Formula	Space group	Method	Result
Mn3Fe2Ge2Si	Cm	r2SCAN	B_0 100 GPa
Gd4Fe3O12	P-1	r2SCAN	mass density 7.27 g/cm^3; energy relative to competing phases -15 meV per atom; atomization energy per atom 6.07 eV/atom